Computed values

Formula; Case; Theory; Remark; log10 k (k in s⁻¹) at 100 °C; log10 k (k in s⁻¹) at 200 °C; log10 k (k in s⁻¹) at 300 °C; log10 k (k in s⁻¹) at 400 °C
α-cristobalite SiO2(101) with single silanols (one OH per surface Si) at 4.9 per nm²; "reaction O-Sb(OEt)2* → O-Sb(OH)(OEt)* + CH2=CH2 (alkene elimination; following O-H* + Sb(OEt)3 → O-Sb(OEt)2* + EtOH; the grafted Sb is bonded to one O of the surface), in-plane supercell area 1.63 nm²"; transition-state theory on ωB97M-V//r2SCAN+rVV10; not checked against measurements; -18.4; -11.8; -7.5; -4.4